tetragonal pentamolybdenum trisilicide (321) surface by r2SCAN → work function φ 4.39 eV
triclinic NiSc2O4 [#2] by r2SCAN+U → formation energy per atom -3.09 eV/atom
orthorhombic MoMn2C [#63] by r2SCAN → atomic volume 11.1 Å³ per atom
Mo2SiO7 [P21] by r2SCAN+rVV10 → formation energy per atom -2.32 eV/atom